Simulation summary

When a surface Mo atom (bonded to O and 10 Mo, and to N of the adsorbate; 1.0 Å below the adsorbate-free surface's top heavy atom) beside intact adsorbed BuNH2 on Mo(110)-(2×1) with 0.5 ML of O in threefold hollow sites (coverage 0.89 per nm²) is calculated with r2SCAN on r2SCAN+rVV10 geometries, the Mo Bader charge (ground state) is 0.54 e and the Bader charge on Mo in the core-hole state, including the charge of the hole is 0.10 e.